Compound  Space group  Case  Method  Shortest N-Ir distance [Å]
Ir  #225  pair of substitutional manganese (replacing iridium) and interstitial nitrogen atoms, 108-site cell, d_pair = 4.22 Å, 1 host neighbor in common, CN(N–Ir) = 4  r2SCAN  1.91